Computed values

a Ba2MgSr8(1 1 0) slab in C2/m, no. 12 (6.1 Å film) was studied in r²SCAN, where its work function φ equals 2.4 eV.
an O5Sc2Sr2(0 1 0) slab in C2/m, no. 12 (4.1 Å film) was studied in HISS, where its calculated min. direct gap equals 4.640 eV.